DFT results

Compound, Symmetry, System, Method, Remark, Result
TiMoS3Te, P3m1, -, vdW-DF2, doubtful, spin polarisation near the Fermi level 7.33 %
C14 ZrAl2, -, "neutral Zr-site vacancy, 36-atom cell", PBEsol, -, average DOS within approximately ±0.4 eV of the Fermi level 0.369 states/eV per atom